binary-encounter-Bethe (BEB) theory on Hartree-Fock orbitals with an ωB97M-V threshold predicts that gaseous CClBr (name: bromochloromethylene) (remark: not checked against measurements) has an electron-impact ionisation rate coefficient for Maxwellian electrons at kT = 2 eV of 2.2e-16 m³/s, an electron-impact ionisation rate coefficient for Maxwellian electrons at kT = 3 eV of 1.9e-15 m³/s, an electron-impact ionisation rate coefficient for Maxwellian electrons at kT = 5 eV of 1.2e-14 m³/s and an electron-impact ionisation rate coefficient for Maxwellian electrons at kT = 10 eV of 6.3e-14 m³/s.

binary-encounter-Bethe (BEB) theory on Hartree-Fock orbitals with an ωB97M-V threshold gives gaseous Ag(CO) (name: carbonylsilver) (remark: not checked against measurements; Hartree-Fock's electronic state may differ from DFT's) an electron-impact ionisation rate coefficient for Maxwellian electrons at kT = 2 eV of 9.2e-16 m³/s, an electron-impact ionisation rate coefficient for Maxwellian electrons at kT = 3 eV of 4e-15 m³/s, an electron-impact ionisation rate coefficient for Maxwellian electrons at kT = 5 eV of 1.6e-14 m³/s and an electron-impact ionisation rate coefficient for Maxwellian electrons at kT = 10 eV of 6.2e-14 m³/s.

binary-encounter-Bethe (BEB) theory on Hartree-Fock orbitals with an ωB97M-V threshold predicts that gaseous ZnEt2(AsH3) (name: (arsine)diethylzinc) (remark: not checked against measurements) has an electron-impact ionisation rate coefficient for Maxwellian electrons at kT = 2 eV of 6.3e-16 m³/s, an electron-impact ionisation rate coefficient for Maxwellian electrons at kT = 3 eV of 4.6e-15 m³/s, an electron-impact ionisation rate coefficient for Maxwellian electrons at kT = 5 eV of 2.8e-14 m³/s and an electron-impact ionisation rate coefficient for Maxwellian electrons at kT = 10 eV of 1.4e-13 m³/s.

binary-encounter-Bethe (BEB) theory on Hartree-Fock orbitals with an ωB97M-V threshold gives gaseous Al(OMe)2 (name: dimethoxoaluminium) (remark: not checked against measurements) an electron-impact ionisation rate coefficient for Maxwellian electrons at kT = 2 eV of 4.2e-16 m³/s, an electron-impact ionisation rate coefficient for Maxwellian electrons at kT = 3 eV of 2.7e-15 m³/s, an electron-impact ionisation rate coefficient for Maxwellian electrons at kT = 5 eV of 1.5e-14 m³/s and an electron-impact ionisation rate coefficient for Maxwellian electrons at kT = 10 eV of 7.6e-14 m³/s.

binary-encounter-Bethe (BEB) theory on Hartree-Fock orbitals with an ωB97M-V threshold gives gaseous BMe(OtBu) (name: (tert-butoxo)(methyl)boron) (remark: not checked against measurements) an electron-impact ionisation rate coefficient for Maxwellian electrons at kT = 2 eV of 6.2e-16 m³/s, an electron-impact ionisation rate coefficient for Maxwellian electrons at kT = 3 eV of 3.5e-15 m³/s, an electron-impact ionisation rate coefficient for Maxwellian electrons at kT = 5 eV of 2e-14 m³/s and an electron-impact ionisation rate coefficient for Maxwellian electrons at kT = 10 eV of 1.1e-13 m³/s.

binary-encounter-Bethe (BEB) theory on Hartree-Fock orbitals with an ωB97M-V threshold gives gaseous HOI (name: hypoiodous acid) (remark: not checked against measurements) an electron-impact ionisation rate coefficient for Maxwellian electrons at kT = 2 eV of 2.9e-16 m³/s, an electron-impact ionisation rate coefficient for Maxwellian electrons at kT = 3 eV of 2.1e-15 m³/s, an electron-impact ionisation rate coefficient for Maxwellian electrons at kT = 5 eV of 1.2e-14 m³/s and an electron-impact ionisation rate coefficient for Maxwellian electrons at kT = 10 eV of 5.4e-14 m³/s.

binary-encounter-Bethe (BEB) theory on Hartree-Fock orbitals with an ωB97M-V threshold predicts that gaseous AlMe(PH3) (name: methyl(phosphine)aluminium) (remark: not checked against measurements) has an electron-impact ionisation rate coefficient for Maxwellian electrons at kT = 2 eV of 1.5e-15 m³/s, an electron-impact ionisation rate coefficient for Maxwellian electrons at kT = 3 eV of 7.2e-15 m³/s, an electron-impact ionisation rate coefficient for Maxwellian electrons at kT = 5 eV of 3.1e-14 m³/s and an electron-impact ionisation rate coefficient for Maxwellian electrons at kT = 10 eV of 1.2e-13 m³/s.

binary-encounter-Bethe (BEB) theory on Hartree-Fock orbitals with an ωB97M-V threshold predicts that gaseous MoO(Me-amd)2 (name: bis(N,N'-dimethylacetamidinato)oxomolybdenum) (remark: not checked against measurements; Hartree-Fock's electronic state may differ from DFT's) has an electron-impact ionisation rate coefficient for Maxwellian electrons at kT = 2 eV of 1.9e-15 m³/s, an electron-impact ionisation rate coefficient for Maxwellian electrons at kT = 3 eV of 9.7e-15 m³/s, an electron-impact ionisation rate coefficient for Maxwellian electrons at kT = 5 eV of 4.9e-14 m³/s and an electron-impact ionisation rate coefficient for Maxwellian electrons at kT = 10 eV of 2.3e-13 m³/s.

binary-encounter-Bethe (BEB) theory on Hartree-Fock orbitals with an ωB97M-V threshold gives gaseous WCl4(OH) (name: tetrachloro(hydroxo)tungsten) (remark: not checked against measurements; Hartree-Fock's electronic state may differ from DFT's) an electron-impact ionisation rate coefficient for Maxwellian electrons at kT = 2 eV of 2.7e-16 m³/s, an electron-impact ionisation rate coefficient for Maxwellian electrons at kT = 3 eV of 2.5e-15 m³/s, an electron-impact ionisation rate coefficient for Maxwellian electrons at kT = 5 eV of 1.9e-14 m³/s and an electron-impact ionisation rate coefficient for Maxwellian electrons at kT = 10 eV of 1.1e-13 m³/s.

binary-encounter-Bethe (BEB) theory on Hartree-Fock orbitals with an ωB97M-V threshold gives gaseous Ni(PH3) (name: (phosphine)nickel) (remark: not checked against measurements; its ionization threshold is unsure; Hartree-Fock's electronic state may differ from DFT's) an electron-impact ionisation rate coefficient for Maxwellian electrons at kT = 2 eV of 7.4e-16 m³/s, an electron-impact ionisation rate coefficient for Maxwellian electrons at kT = 3 eV of 3.5e-15 m³/s, an electron-impact ionisation rate coefficient for Maxwellian electrons at kT = 5 eV of 1.6e-14 m³/s and an electron-impact ionisation rate coefficient for Maxwellian electrons at kT = 10 eV of 6.8e-14 m³/s.

binary-encounter-Bethe (BEB) theory on Hartree-Fock orbitals with an ωB97M-V threshold predicts that gaseous GaMeF (name: fluoro(methyl)gallium) (remark: not checked against measurements) has an electron-impact ionisation rate coefficient for Maxwellian electrons at kT = 2 eV of 2.2e-16 m³/s, an electron-impact ionisation rate coefficient for Maxwellian electrons at kT = 3 eV of 1.4e-15 m³/s, an electron-impact ionisation rate coefficient for Maxwellian electrons at kT = 5 eV of 8.3e-15 m³/s and an electron-impact ionisation rate coefficient for Maxwellian electrons at kT = 10 eV of 4.2e-14 m³/s.

binary-encounter-Bethe (BEB) theory on Hartree-Fock orbitals with an ωB97M-V threshold gives gaseous Si(OMe)3(OEt) (name: ethoxytrimethoxysilane) (remark: not checked against measurements) an electron-impact ionisation rate coefficient for Maxwellian electrons at kT = 2 eV of 2.1e-16 m³/s, an electron-impact ionisation rate coefficient for Maxwellian electrons at kT = 3 eV of 2.2e-15 m³/s, an electron-impact ionisation rate coefficient for Maxwellian electrons at kT = 5 eV of 1.9e-14 m³/s and an electron-impact ionisation rate coefficient for Maxwellian electrons at kT = 10 eV of 1.2e-13 m³/s.

binary-encounter-Bethe (BEB) theory on Hartree-Fock orbitals with an ωB97M-V threshold predicts that gaseous Ti(O)H (name: hydridooxotitanium) (remark: not checked against measurements; its ionization threshold is unsure; Hartree-Fock's electronic state may differ from DFT's) has an electron-impact ionisation rate coefficient for Maxwellian electrons at kT = 2 eV of 5.6e-16 m³/s, an electron-impact ionisation rate coefficient for Maxwellian electrons at kT = 3 eV of 3.2e-15 m³/s, an electron-impact ionisation rate coefficient for Maxwellian electrons at kT = 5 eV of 1.5e-14 m³/s and an electron-impact ionisation rate coefficient for Maxwellian electrons at kT = 10 eV of 6e-14 m³/s.

binary-encounter-Bethe (BEB) theory on Hartree-Fock orbitals with an ωB97M-V threshold predicts that gaseous Sn(tBu) (name: (tert-butyl)tin) (remark: not checked against measurements) has an electron-impact ionisation rate coefficient for Maxwellian electrons at kT = 2 eV of 1.7e-15 m³/s, an electron-impact ionisation rate coefficient for Maxwellian electrons at kT = 3 eV of 7.9e-15 m³/s, an electron-impact ionisation rate coefficient for Maxwellian electrons at kT = 5 eV of 3.4e-14 m³/s and an electron-impact ionisation rate coefficient for Maxwellian electrons at kT = 10 eV of 1.4e-13 m³/s.

binary-encounter-Bethe (BEB) theory on Hartree-Fock orbitals with an ωB97M-V threshold predicts that gaseous CuClBr (name: bromochlorocopper) (remark: not checked against measurements; Hartree-Fock's electronic state may differ from DFT's) has an electron-impact ionisation rate coefficient for Maxwellian electrons at kT = 2 eV of 2.6e-16 m³/s, an electron-impact ionisation rate coefficient for Maxwellian electrons at kT = 3 eV of 2.3e-15 m³/s, an electron-impact ionisation rate coefficient for Maxwellian electrons at kT = 5 eV of 1.5e-14 m³/s and an electron-impact ionisation rate coefficient for Maxwellian electrons at kT = 10 eV of 7.4e-14 m³/s.

binary-encounter-Bethe (BEB) theory on Hartree-Fock orbitals with an ωB97M-V threshold gives gaseous Fe(allyl) (name: (allyl)iron) (remark: not checked against measurements; Hartree-Fock's electronic state may differ from DFT's; a ground state's spin is unsure) an electron-impact ionisation rate coefficient for Maxwellian electrons at kT = 2 eV of 1.5e-15 m³/s, an electron-impact ionisation rate coefficient for Maxwellian electrons at kT = 3 eV of 6.5e-15 m³/s, an electron-impact ionisation rate coefficient for Maxwellian electrons at kT = 5 eV of 2.6e-14 m³/s and an electron-impact ionisation rate coefficient for Maxwellian electrons at kT = 10 eV of 9.8e-14 m³/s.

binary-encounter-Bethe (BEB) theory on Hartree-Fock orbitals with an ωB97M-V threshold predicts that gaseous StBu (name: tert-butanethiyl radical) (remark: not checked against measurements) has an electron-impact ionisation rate coefficient for Maxwellian electrons at kT = 2 eV of 3.5e-16 m³/s, an electron-impact ionisation rate coefficient for Maxwellian electrons at kT = 3 eV of 2.7e-15 m³/s, an electron-impact ionisation rate coefficient for Maxwellian electrons at kT = 5 eV of 1.8e-14 m³/s and an electron-impact ionisation rate coefficient for Maxwellian electrons at kT = 10 eV of 9.5e-14 m³/s.

binary-encounter-Bethe (BEB) theory on Hartree-Fock orbitals with an ωB97M-V threshold predicts that gaseous SiH3(hfac) (name: (hexafluoroacetylacetonato)silane) (remark: not checked against measurements) has an electron-impact ionisation rate coefficient for Maxwellian electrons at kT = 2 eV of 1.3e-16 m³/s, an electron-impact ionisation rate coefficient for Maxwellian electrons at kT = 3 eV of 1.3e-15 m³/s, an electron-impact ionisation rate coefficient for Maxwellian electrons at kT = 5 eV of 1.1e-14 m³/s and an electron-impact ionisation rate coefficient for Maxwellian electrons at kT = 10 eV of 8.1e-14 m³/s.

binary-encounter-Bethe (BEB) theory on Hartree-Fock orbitals with an ωB97M-V threshold gives gaseous Te(OEt)2 (name: diethoxotellurium) (remark: not checked against measurements) an electron-impact ionisation rate coefficient for Maxwellian electrons at kT = 2 eV of 6.8e-16 m³/s, an electron-impact ionisation rate coefficient for Maxwellian electrons at kT = 3 eV of 4.3e-15 m³/s, an electron-impact ionisation rate coefficient for Maxwellian electrons at kT = 5 eV of 2.5e-14 m³/s and an electron-impact ionisation rate coefficient for Maxwellian electrons at kT = 10 eV of 1.2e-13 m³/s.

binary-encounter-Bethe (BEB) theory on Hartree-Fock orbitals with an ωB97M-V threshold gives gaseous SeH(OEt) (name: ethoxohydridoselenium) (remark: not checked against measurements) an electron-impact ionisation rate coefficient for Maxwellian electrons at kT = 2 eV of 3.4e-16 m³/s, an electron-impact ionisation rate coefficient for Maxwellian electrons at kT = 3 eV of 2.5e-15 m³/s, an electron-impact ionisation rate coefficient for Maxwellian electrons at kT = 5 eV of 1.5e-14 m³/s and an electron-impact ionisation rate coefficient for Maxwellian electrons at kT = 10 eV of 7.6e-14 m³/s.

binary-encounter-Bethe (BEB) theory on Hartree-Fock orbitals with an ωB97M-V threshold gives gaseous Si2H5 (name: disilanyl radical) (remark: not checked against measurements) an electron-impact ionisation rate coefficient for Maxwellian electrons at kT = 2 eV of 4.4e-16 m³/s, an electron-impact ionisation rate coefficient for Maxwellian electrons at kT = 3 eV of 2.9e-15 m³/s, an electron-impact ionisation rate coefficient for Maxwellian electrons at kT = 5 eV of 1.6e-14 m³/s and an electron-impact ionisation rate coefficient for Maxwellian electrons at kT = 10 eV of 7.4e-14 m³/s.

binary-encounter-Bethe (BEB) theory on Hartree-Fock orbitals with an ωB97M-V threshold predicts that gaseous IrCp(cod) (name: (1,5-cyclooctadiene)(cyclopentadienyl)iridium) (remark: not checked against measurements; Hartree-Fock's electronic state may differ from DFT's) has an electron-impact ionisation rate coefficient for Maxwellian electrons at kT = 2 eV of 1.6e-15 m³/s, an electron-impact ionisation rate coefficient for Maxwellian electrons at kT = 3 eV of 9.8e-15 m³/s, an electron-impact ionisation rate coefficient for Maxwellian electrons at kT = 5 eV of 5.4e-14 m³/s and an electron-impact ionisation rate coefficient for Maxwellian electrons at kT = 10 eV of 2.6e-13 m³/s.

binary-encounter-Bethe (BEB) theory on Hartree-Fock orbitals with an ωB97M-V threshold gives gaseous ClF2 (name: chlorine difluoride) (remark: not checked against measurements) an electron-impact ionisation rate coefficient for Maxwellian electrons at kT = 2 eV of 1.7e-17 m³/s, an electron-impact ionisation rate coefficient for Maxwellian electrons at kT = 3 eV of 2.4e-16 m³/s, an electron-impact ionisation rate coefficient for Maxwellian electrons at kT = 5 eV of 2.6e-15 m³/s and an electron-impact ionisation rate coefficient for Maxwellian electrons at kT = 10 eV of 2e-14 m³/s.

binary-encounter-Bethe (BEB) theory on Hartree-Fock orbitals with an ωB97M-V threshold predicts that gaseous TiCl3(OEt) (name: trichloro(ethoxo)titanium) (remark: not checked against measurements; Hartree-Fock's electronic state may differ from DFT's) has an electron-impact ionisation rate coefficient for Maxwellian electrons at kT = 2 eV of 2e-16 m³/s, an electron-impact ionisation rate coefficient for Maxwellian electrons at kT = 3 eV of 2.3e-15 m³/s, an electron-impact ionisation rate coefficient for Maxwellian electrons at kT = 5 eV of 1.9e-14 m³/s and an electron-impact ionisation rate coefficient for Maxwellian electrons at kT = 10 eV of 1.1e-13 m³/s.

binary-encounter-Bethe (BEB) theory on Hartree-Fock orbitals with an ωB97M-V threshold predicts that gaseous In(SH)2 (name: bis(sulfanyl)indium) (remark: not checked against measurements) has an electron-impact ionisation rate coefficient for Maxwellian electrons at kT = 2 eV of 6.6e-16 m³/s, an electron-impact ionisation rate coefficient for Maxwellian electrons at kT = 3 eV of 4.4e-15 m³/s, an electron-impact ionisation rate coefficient for Maxwellian electrons at kT = 5 eV of 2.4e-14 m³/s and an electron-impact ionisation rate coefficient for Maxwellian electrons at kT = 10 eV of 1e-13 m³/s.

binary-encounter-Bethe (BEB) theory on Hartree-Fock orbitals with an ωB97M-V threshold predicts that gaseous InMe2F (name: fluorodimethylindium) (remark: not checked against measurements) has an electron-impact ionisation rate coefficient for Maxwellian electrons at kT = 2 eV of 1.6e-16 m³/s, an electron-impact ionisation rate coefficient for Maxwellian electrons at kT = 3 eV of 1.5e-15 m³/s, an electron-impact ionisation rate coefficient for Maxwellian electrons at kT = 5 eV of 1.1e-14 m³/s and an electron-impact ionisation rate coefficient for Maxwellian electrons at kT = 10 eV of 6.2e-14 m³/s.

binary-encounter-Bethe (BEB) theory on Hartree-Fock orbitals with an ωB97M-V threshold predicts that gaseous Cu(acac)(NH3) (name: (acetylacetonato)(ammine)copper) (remark: not checked against measurements; its ionization threshold is unsure; Hartree-Fock's electronic state may differ from DFT's) has an electron-impact ionisation rate coefficient for Maxwellian electrons at kT = 2 eV of 9.4e-16 m³/s, an electron-impact ionisation rate coefficient for Maxwellian electrons at kT = 3 eV of 5.1e-15 m³/s, an electron-impact ionisation rate coefficient for Maxwellian electrons at kT = 5 eV of 2.6e-14 m³/s and an electron-impact ionisation rate coefficient for Maxwellian electrons at kT = 10 eV of 1.3e-13 m³/s.

binary-encounter-Bethe (BEB) theory on Hartree-Fock orbitals with an ωB97M-V threshold gives gaseous SeI (name: selenium monoiodide) (remark: not checked against measurements) an electron-impact ionisation rate coefficient for Maxwellian electrons at kT = 2 eV of 5.2e-16 m³/s, an electron-impact ionisation rate coefficient for Maxwellian electrons at kT = 3 eV of 3.6e-15 m³/s, an electron-impact ionisation rate coefficient for Maxwellian electrons at kT = 5 eV of 2e-14 m³/s and an electron-impact ionisation rate coefficient for Maxwellian electrons at kT = 10 eV of 8.5e-14 m³/s.